DFT results

At the HSE06 level, a (101) slab of MnBaSbF [P4/nmm, #129] (top layer Sb, then MnF, from the bulk band edges) shows an electron affinity of 3.18 eV. At the r2SCAN level, the (110) surface of MgCo2S4 [Fd-3m] (ending in MgCoS2 over S, from the bulk band edges) shows an electron affinity of 4.51 eV. At the r2SCAN level, a (10-10) slab of bismuth scandium oxide [R3c, #161] (top layer O, then BiSc, from the bulk band edges) shows an electron affinity of 2.34 eV. According to r2SCAN, a (10-10) slab of Sn7Mg12Ba2 [P-3, #147] (top layer Mg, then MgSn, from the bulk band edges) has an electron affinity of 3.72 eV. According to r2SCAN, the (10-1) surface of Ca2GaRuO6 [P21/c] (ending in half a plane of O over half a plane of O and O, from the bulk band edges) has an electron affinity of 5.04 eV. According to r²SCAN+rVV10, a (001) slab of C7H7KO6S [P-1, #2] (top layer 2 O, then K, from the bulk band edges) has an electron affinity of 2.83 eV. At the HSE06 level, a (31-1) slab of IrPtSr2O6 [C2/m, #12] (top layer O, then O, O and Sr, from the bulk band edges) shows an electron affinity of 4.39 eV. According to HSE06, the (01-12) surface of Ba2La2NiTe2O12 [R-3] (ending in LaO over O, from the bulk band edges) has an electron affinity of 1.62 eV. According to r²SCAN+rVV10, the (20-1) surface of C12H9I2N3Pb [Cc] (ending in H over H and C2I, from the bulk band edges) has an electron affinity of 3.64 eV. At the r²SCAN+U level, a (101) slab of CoNa4O4 [P-1, #2] (top layer Na, then NaO, from the bulk band edges) shows an electron affinity of 2.11 eV. At the r²SCAN+rVV10 level, a (100) slab of ordered InAs0.25P0.75 [Amm2, #38] (top layer In2AsP, then In2P2, from the bulk band edges) shows an electron affinity of 4.51 eV. According to HSE06, a (100) slab of cubic PMW (top layer half a layer of Pb2O2, then MgWO4, from the bulk band edges) has an electron affinity of 2.72 eV. At the r²SCAN+rVV10 level, a (001) slab of Sr5As2OS [P4/mmm, #123] (top layer SrS, then Sr, from the bulk band edges) shows an electron affinity of 2.33 eV. According to HSE06, a (110) slab of zinc aluminate spinel (top layer half a layer of Al, then O, from the bulk band edges) has an electron affinity of 1.41 eV. At the r2SCAN level, a (010) slab of GaCdCuS3 [Cm, #8] (top layer GaCdCuS3, then GaCdCuS3, from the bulk band edges) shows an electron affinity of 4.42 eV. According to r2SCAN, a (100) slab of ZrLa2S5 [Pnma, #62] (top layer S, then S and 2 La, from the bulk band edges) has an electron affinity of 3.26 eV.